When the (001) germanium-I surface (4.3-Å-thick slab passivated with hydrogen) is calculated with PET-MAD-S 1.6 (machine-learned potential), the surface energy referenced to the bulk and molecular H₂ is 0.742 J/m2.